Calculated properties

Q: What does HSE06 give for the (11-20) BeCdHgS3 surface (P3m1, trigonal) (slab thickness = 5.8 Å)?
A: The mean nearest-neighbour (NN) spacing is 2.263 Å, the height difference between the highest and lowest nuclei in the film is 4.459 Å and the shortest interatomic distance is 2.020 Å.

Q: What does PBEsol give for a Ga_Al center (site 2 of 3) in Ru6Al5P (C2/m, monoclinic) (1 in every 10 substituted)?
A: The average DOS within approximately ±0.4 eV of the Fermi level is 0.580 states/eV per atom.

Q: What does PET-OMat-S (machine-learned potential) give for a V_Au× center in Na3AuIn2 (Fd-3m, cubic) (24-atom host supercell, chemical potentials taken from the elemental phases)?
A: The E_f is 1.12 eV.

Task: estimate the LDA result for HfO2 (Pca21).
Answer: calculated width of the largest electronic gap close to E_F 4.155 eV and calculated HOMO-LUMO gap 4.155 eV
Experimentally, HfO2 (monoclinic, P21/c) has a band gap of 5.7 eV.

Task: estimate the HSE06 result for PtZn3 (Pmmn, orthorhombic).
Answer: calculated VBM–CBM gap 0.00 eV

Q: What does HSE06 give for the (010) Ta3W2Mo surface (Cmmm, orthorhombic) (slab thickness = 20.3 Å) (remark: doubtful: it includes the strain energy of another functional's geometry)?
A: The surface formation energy is 3.09 J m⁻².

Task: estimate the MACE-MPA-0 (machine-learned potential) result for the (0001) Sc6Sn2O surface (P-3m1, trigonal) (slab thickness = 15.3 Å).
Answer: surface formation energy 1.12 J m⁻²

Q: What does PBEsol+DMFT give for FeIr4ZnGa2 (P4/mmm, tetragonal)?
A: The maximum dynamically screened moment of a d shell in the paramagnetic state is 2.918 μ_B and the maximum instantaneous local moment of a d shell is 3.062 μ_B.

Task: estimate the HSE06 result for a Cd_Mg× center (site 2 of 2) in Mg2CdZn5O8 (P3m1, trigonal) (48-atom simulation cell).
Answer: calculated width of the largest electronic gap close to E_F 1.834 eV and calculated HOMO-LUMO gap 1.834 eV

Q: What does BEEF-vdW give for a Ti_Sr center in tetragonal SrMoO4 (1 in every 8 substituted)?
A: The M_tot per cell is 2.002 μ_B and the maximum site-projected spin moment is 1.514 μ_B.

Q: What does LDA give for a (001) film of CaGaAl2 (about 11 Å thick (on the ordered crystal's own axes)) (remark: doubtful)?
A: The average DOS within approximately ±0.2 eV of the Fermi level is 0.443 states/eV per atom.

Q: What does LDA give for the (110) Ta3MoSi2 surface (Fmm2, orthorhombic) (slab thickness = 8.7 Å) (remark: doubtful: it includes the strain energy of another functional's geometry)?
A: The surface formation energy is 2.83 J m⁻².

Q: What does HSE06 give for the (101) Sc5Au4In surface (P4/mmm, tetragonal) (slab thickness = 13.2 Å) (remark: doubtful: it includes the strain energy of another functional's geometry)?
A: The surface formation energy is 1.44 J m⁻².

Task: estimate the SevenNet-0 (machine-learned potential) result for a Ce_Nb center (12-fold site) in Nb5Se4 (I4/m, tetragonal) (1 in every 15 substituted).
Answer: ΔE_sub 0.81 eV

Task: estimate the HSE06 result for an Ag_Cu center (site 1 of 2) in Cu2InAlO4 (Pmma, orthorhombic) (1 in every 8 substituted).
Answer: calculated width of the largest electronic gap close to E_F 2.246 eV and calculated HOMO-LUMO gap 2.246 eV

Q: What does PBEsol give for the (100) MgZnS2 surface (Pnma, orthorhombic) (slab thickness = 9.4 Å)?
A: The conduction band minimum below the vacuum level is 3.51 eV.

Q: What does rev-vdW-DF2 give for a Fe_Cu center in Ru3CuAl6 (C2, monoclinic) (1 in every 4 substituted)?
A: The average DOS within approximately ±0.4 eV of the Fermi level is 0.341 states/eV per atom.

Task: estimate the r²SCAN result for the (110) Ta5Ru surface (P4/mmm, tetragonal) (slab thickness = 4.5 Å).
Answer: surface formation energy 2.74 J m⁻²

Task: estimate the r²SCAN result for Cd5Hg3Se6Te2 (P1).
Answer: lattice parameter a 4.433 Å, lattice constant b 9.858 Å and c-axis lattice parameter 11.71 Å

Q: What does HSE06 give for a Co_Mn center in Mn2Ni5Si (Pbam, orthorhombic) (1 in every 8 substituted)?
A: The average DOS within approximately ±0.4 eV of the Fermi level is 0.224 states/eV per atom, the spin polarisation of the electronic states near the Fermi level is 3.27 %, the M_tot per cell is 42.35 μ_B and the maximum site-projected spin moment is 3.973 μ_B.

Task: estimate the HSE06+D3(BJ) result for an isolated sheet of Bi2Sb2S3Te3 (Pm, monoclinic) (2 monolayers).
Answer: calculated direct band gap 0.993 eV

Task: estimate the PBEsol+U result for a V_O× center (next to 3 Mg and 3 Ni) in Mg2NiO3 (P-3m1, trigonal) (54-atom simulation cell).
Answer: M_tot per cell 18 μ_B and maximum site-projected spin moment 1.771 μ_B

Task: estimate the PBEsol result for a He_i× center in Mg5Zn3 (P6_3/mcm, hexagonal) (32-atom host supercell, chemical potentials taken from the elemental phases).
Answer: E_f 1.21 eV

Task: estimate the PBEsol result for Sr substituting for Ca in CaPd2Sb (Pnma) (1 in 8).
Answer: ΔE_sub 0.06 eV

Q: What does HSE06+D3(BJ) give for W3MoS3Se5 (Pm)?
A: The calculated width of the largest electronic gap close to E_F is 1.388 eV and the calculated HOMO-LUMO gap is 1.388 eV.

Q: What does PBEsol give for a Ba_Sr center in SrRh2B2 (Fddd, orthorhombic) (1 in every 8 substituted)?
A: The ΔE_sub is 0.57 eV.

Task: estimate the SCAN+rVV10 result for Ag3Cl4F2 (Imm2).
Answer: average DOS within approximately ±0.4 eV of the Fermi level 0.637 states/eV per atom

Q: What does PET-OMat-S (machine-learned potential) give for Mn2CoNi (I-4m2, tetragonal)?
A: The volume is 11.2 Å³ per atom.

Task: estimate the LDA result for Cl substituting for Se in Zn7S4Se3 (R3) (1 in 6).
Answer: ΔE_sub 1.19 eV

Task: estimate the r²SCAN result for a Nb_Ta center in a sheet of Ta2CS2 (1 in every 14 substituted).
Answer: average DOS within approximately ±0.4 eV of the Fermi level 0.256 states/eV per atom

Task: estimate the PBEsol result for AgCu9 (P4/m, tetragonal).
Answer: bulk modulus K 161 GPa

Task: estimate the LDA result for Hf2ZrS2Se4 (C2/m, monoclinic).
Answer: hole effective mass (harmonic mean over directions) 0.254 mₑ